DFT results

Formula, Space group, Functional, Result
LaLu2N3, P-3m1, r²SCAN, E_f -1.8 eV atom⁻¹
BaCu₃Ga₅, P4/mbm, r²SCAN, net magnetic moment μ 0.0 μB/atom